Simulation summary

Formula  Symmetry  Case  Theory  Remark  Result
metal-ferroelectric-metal stack of (001)-oriented Pca2_1 Hf0.5Zr0.5O2 and Si-terminated CoSi2(001) at zero bias  -  8 cation planes thick, ordered alloy, fluorite-type CoSi2 strained to fit the film, abrupt single-domain model, polarization counted from cubic fluorite, with 1/2 O removed for each outermost cation at its top interface, polarized toward the top interface, at the interface that the polarization points away from  r2SCAN+rVV10  not checked against measurements; the electrode is strained by up to 5.1%  distance between the film's outermost cation plane and the first electrode plane 2.84 Å; Δz_buckling (first electrode layer) 0.10 Å; electrode Bader charge (half nearest the interface) 4.15 e/nm²; average Bader charge of the film's outermost O atoms -1.50 e; greatest out-of-plane protrusion of the film's O atoms past its interfacial cation layer 1.22 Å
bare hexagonal La2O3(0001) surface  -  C atom (in C2H5S; bonded to 3 H and C) of reacted EtSH (split into C2H5S (on La) and H (on O)), coverage 0.83 per nm²  r2SCAN ΔSCF on r2SCAN+rVV10 geometries  not checked against measurements; other products may be lower  initial-state part of the C 1s shift (relative to C bonded to 3 H and C in gaseous EtSH) -0.35 eV
4H-SiC  No. 186  Mo interstitial (Mo_i), 4H polytype, charge +2, spin 1, about Cs symmetry, nucleus: Si with 4 C at 1.76 to 2.04 Å and 1 Mo at 2.24 Å, 2.24 Å from the atom with the most spin, mean of 2 alike  r2SCAN on HSE06 geometries  the ground state is unsure  spin density integrated over the atom's Voronoi cell 0.045 electrons
Ta2N  P-31m  interstitial Br, most stable site, Br next to 6 Ta and 3 N, host Ta/N displaced off the lattice sites  r2SCAN  -  partial charge on bromine from Bader analysis -0.93 e; V_Bader(Br) 17.1 Å^3
interstitial H near the HfO2/InAs(001) interface, the InAs being In-terminated  -  7.1 Å into the InAs from interface 2, the lower cation-terminated (001) face of InAs against HfO2, bonded to 1 As at charge +1, bonded to 1 In at charge -1  HSE06  one site in one model; one charge is only metastable; its depth differs with its charge; this method missed its lab check; includes rebonding  vertical CTL from q = 0 to q = +1 with respect to the InAs VBM 0.53 eV; E_rel (q: 0 → +1, after the vertical transition) 0.83 eV; ΔQ (+1/0) 9.5 amu^½ Å
transition state 2 for oxidative attack of aqueous HO2⁻ on the Si-Ge bond of the SiGe model cluster SiH2(GeH3)-GeH3  -  1 further explicit water, etchant at 1 mol/L, multistep oxidation; at this point: Ge-O forms, Si-Ge breaks and O-O breaks  B3LYP-D4/C-PCM  -  Si–Ge_LG distance (LG: leaving group) 2.588 Å; imaginary frequency (absolute value) 433 cm^-1
I41/amd TiO2 (anatase) as a freestanding (101) slab 6 cation layers thick  -  2×1 cell, bare, doped with 1 Ge for Ti per 39 Å² cell, dopants in the second cation layer  LDA on r2SCAN+rVV10 geometries  not checked against measurements  solution energy (taking up rutile GeO2 and giving off rutile TiO2) 0.342 eV per Ge; doping-induced change in the vacuum level difference (dopant-side surface minus opposite surface) -0.03 eV
reaction Ni(dmap)2(g) + Si2H6(g) → NiSi2(s) + Hdmap(g) + CH3N(CH3)CH2C(CH3)O(g) + 3 H2(g)  -  Hdmap: 1-dimethylamino-2-propanol, dmap: 1-dimethylamino-2-propoxide  r2SCAN+rVV10//rev-vdW-DF2  this method missed its lab check, putting depositions too far uphill  reaction energy without zero-point or thermal corrections -1.19 eV; ΔG_rxn (200 °C, each gas at 1 bar) -3.45 eV; ΔG_rxn (300 °C, each gas at 1 bar) -3.88 eV; ΔG_rxn (400 °C, each gas at 1 bar) -4.31 eV